First-principles data

crystal & system & method & remark & interfacial Zr–Ir contact density (Zr in the film, Ir in the electrode) [per nm²] & length of the shortest contact between zirconium in the film and iridium in the electrode [angstrom] & average Zr–Ir contact length (Zr in the film, Ir in the electrode) [angstrom] \\
\hline
slab of Pca2_1 Hf$_{0.5}$Zr$_{0.5}$O$_{2}$(111) in contact on both sides with the (111) surface of short-circuited iridium electrodes & 8 cation planes thick, ordered alloy, fcc Ir strained to fit the film, abrupt single-domain model, polarization counted from cubic fluorite, at the interface that the polarization points away from & r2SCAN+rVV10 & not checked against measurements & 13.3 & 3.06 & 3.39 \\